Simulation summary

Q: What does rev-vdW-DF2 give for C$_{2}$H$_{5}$* dissociation to C$_{2}$H$_{4}$* + H* at the (0001) surface of ruthenium (remark: not checked against measurements)?
A: The reaction energy with each species adsorbed separately is -0.46 eV.

Task: estimate the rev-vdW-DF2 result for the reaction MoHCp2* → MoCp2* + H* on Mo(321) (remark: this method puts whole depositions too far uphill).
Answer: reaction energy with each species adsorbed separately -0.30 eV